MACE-MPA-0 (machine-learned potential) predicts that orthorhombic LaSO (Cmce, no. 64) (-0.75% uniaxial strain along [100]) has an energy difference ΔE with respect to the unstrained lattice of 0.293 meV atom⁻¹ and a uniaxial tensile stress (negative in compression) of -0.644 GPa.
DFT (r2SCAN) predicts that monoclinic Ta₅TiC₂N₄ (Cm, no. 8) (remark: doubtful: it includes the strain energy of another functional's geometry) has a heat of formation of -1.06 eV/atom.
MACE-MPA-0 (machine-learned potential) predicts that cubic perovskite YAlO3 (Pm-3m) has an isotropic shear modulus μ (Hill approximation) of 128.0 GPa, an E_Hill of 314.0 GPa, an elastic modulus C11 of 346.2 GPa, an elastic modulus C12 of 113.6 GPa and an elastic modulus C44 of 136.5 GPa.
DFT-PBEsol gives trigonal InGaAl₄N₆ (P3m1, no. 156) (-0.75% biaxial strain in the (0001) plane) a volume of 11.3 Å3/atom.